Computed values

Formula & Symmetry & Case & Theory & Theoretical smallest direct gap [eV] \\
\hline
GeSn4S7Se3 & P3m1, no. 156 & - & PBE0 & 1.952 \\
C9Fe3O9Te2 & P-1, no. 2 & under an applied pressure of 1.5 GPa & DFT-HSE06 & 2.673 \\